compound  space group  case  method  remark  formation enthalpy [eV]
CsO6Te2  Fd-3m  neutral point defect Xe_i, 36 atoms per supercell, pure elements as reference  HSE  doubtful: it includes the strain energy of another functional's geometry  4.07
PSc3Te  P-1  neutral point defect O_i, 30 atoms per supercell, pure elements as reference  HSE  doubtful: it includes the strain energy of another functional's geometry  -5.46
C7GeSi8  F-43m  neutral point defect Si_C (site 1 of 2), 64 atoms per supercell, pure elements as reference  HSE  doubtful: it includes the strain energy of another functional's geometry  2.22
ordered Mg0.5Hg0.5SnSe2  P2/m  neutral point defect Mg_Sn (site 1 of 2), 32 atoms per supercell, pure elements as reference  PET-OMAD-S (machine-learned potential)  -  -1.41